Computed values

r2SCAN+rVV10 gives tricarbonyl(trimethylenemethane)ruthenium adsorbed on (101)-oriented α-cristobalite SiO2 with single ≡Si–OH groups at a surface concentration of 4.9 nm⁻² (slab cell with a surface area of 1.63 nm²) a d_min(O_molecule–H_surface) of 2.05 angstrom and a net Bader charge of the adsorbed molecule of 0.04 e.